- VNi₄Zn₃ [P4/mmm]: r2SCAN perceptual lightness L* 82, CIELAB red-green coordinate a* -1, CIELAB b* (+ yellow, − blue) 8, C* (CIELAB color) 8
- Y4PtZn3 [P4/mmm]: r2SCAN perceptual lightness L* 74, CIELAB red-green coordinate a* 2, CIELAB b* (+ yellow, − blue) 4, C* (CIELAB color) 4